Computed values

According to r²SCAN, CuAlSiSe4 [Ama2] (remark: doubtful: it includes the strain energy of another functional's geometry) has an E_form of -0.49 eV/atom.

At the DFT-LDA level, Pb2SbNbO6 [Amm2] (remark: doubtful: it includes the strain energy of another functional's geometry) shows an E_form of -1.90 eV/atom.